Simulation summary

Crystal	Case	Theory	Remark	Solute binding energy at the most stable site relative to a substitutional site in bulk Al, negative if bound [eV]
fcc Al Σ11 (113)[1-10] symmetric tilt grain boundary containing Mg solute	0.93 nm² per solute atom	RPBE	the same calculation in r2SCAN missed its lab check	-0.12